RuAl in Pm-3m, randomly placed Re atoms on Al sites, 2.8 per 100 lattice sites, or 6% of the Al sites, atoms at rest, averaged over directions by r2SCAN + Kubo-Greenwood on PBEsol geometries => ρ_0 16.8 uOhm cm, concentration-normalised residual resistivity of the defects 5.9 μΩ cm per % of sites